| Compound | Space group | System | Theory | Electron affinity [eV] |
|---|---|---|---|---|
| trigonal RbFeO₆I(112̄0) surface | P312 | thickness t = 10.1 Å | HSE06 | 6.1 |
| CsLiPbSe₂ | - | (001) thin film, around 10 Å in thickness, indices relative to the ordered structure's axes, outermost Cs exchanged for K | LDA | 2.9 |